formula & symmetry & functional & remark & result \\
\hline
Mo(110) on TiO2(110) (brookite structure) & - & r2SCAN+rVV10 with HSE06 band edges & - & electron barrier 0.373 eV \\
tetragonal ZrO$_{2}$(100) on a TiO$_{2}$(110) [P4$_{2}$/mnm] substrate & - & r2SCAN+rVV10 with HSE06 band edges & - & valence offset (film less substrate) -0.568 eV; conduction offset (film less substrate) 1.75 eV \\
F-43m BeSe(110) on Fdd2 Ba3P4(100) & - & r2SCAN+rVV10 & - & shortest distance across 2.08 Å \\
F-43m ZnSe(100) on F-43m GaAs(100), fit 2 & - & r2SCAN+rVV10 & - & shortest distance across 2.39 Å \\
α-Pt$_{2}$Si(112)/cubic K$_{2}$O(111) interface & - & r2SCAN+rVV10 & this method failed a lab check: work of separation & work of separation 0.670 J/m² \\
TeO$_{2}$/BiTeI heterobilayer & - & r2SCAN+rVV10 & - & binding energy 12.2 meV/Å²; spacing 3.26 Å; interface dipole -0.00577 eV \\
orthorhombic Ba$_{2}$PdF$_{6}$(100) on a cubic RbCaF$_{3}$(100) substrate & - & r2SCAN+rVV10 with HSE06 band edges & - & valence offset (film less substrate) 1.77 eV; conduction offset (film less substrate) -2.92 eV \\
rhombohedral KNdTe$_{2}$(10-11)/cubic InP(110) interface & - & r2SCAN+rVV10 & - & work of separation 0.371 J/m²; shortest distance across 2.87 Å; interface dipole -1.01 eV \\
cubic PtSn$_{2}$(110)/cubic TiN(100) interface & - & r2SCAN+rVV10 & - & work of separation 1.02 J/m²; shortest distance across 2.68 Å; contact potential 1.72 eV \\
O$_{3}$SrZn$_{2}$ & Cmc2$_{1}$ & r2SCAN meta-GGA & - & shear modulus 29 GPa; Young's modulus 81 GPa \\
tetragonal TaMoN(001)/marcasite-type OsSb$_{2}$(101) interface & - & r2SCAN+rVV10 & this method failed a lab check: work of separation & work of separation 1.60 J/m² \\
CuIn$_{3}$Sb$_{2}$Te$_{2}$ & P-4m2 & r2SCAN meta-GGA & - & bulk modulus 45 GPa \\
P63/mmc Mo2GaC(0001) on P63/mmc SrAgP(10-10) & - & r2SCAN+rVV10 with HSE06 band edges & this method failed a lab check: a barrier's change between two metals on one substrate & electron barrier 0.936 eV; hole barrier 0.00704 eV \\
Al0.375Ga0.625N/In0.25Al0.4375Ga0.3125N on GaN(10−10) & - & HSE06+SOC & - & electron barrier from the first layer into the second -0.557 eV; calculated first layer's gap 3.82 eV; calculated second layer's gap 2.95 eV \\
fcc Pt(111)/cubic ScPt(111) interface, lattice match 2 & - & r2SCAN+rVV10 & - & work of separation 3.77 J/m²; shortest distance across 2.48 Å; contact potential 3.01 eV \\
P21/c ZrO2(11-1) on C2/c BiO2(11-1) & - & r2SCAN+rVV10 & - & work of separation 0.903 J/m²; shortest distance across 2.11 Å; interface dipole 0.570 eV \\